DD-PBE0 on HSE06 geometries run on monoclinic ZrO₂ (space group #14), interstitial O next to a Ta substitutional on Zr (Oᵢ–Ta_{Zr}), charge 0, spin 1/2, about C1 symmetry, nucleus: Zr with 8 O at 2.05 to 2.39 Å, 2.19 Å from the atom with the most spin (remark: this charge is never the stable one) finished: quadrupole interaction constant eQV_zz/h for zirconium-91 = 21.4 MHz, spin density integrated over the atom's Voronoi cell = -0.014 electrons